DFT results

GGA-PBEsol gives a thin (100)-oriented layer of GaRuMg (about 10 Å thick (on the ordered crystal's own axes), with Zn for the outermost Ga) a work function of 4.27 eV.

GGA-PBEsol predicts that CaLi₂Br₄ (C2/m) has a volume of 27.8 Å³/atom.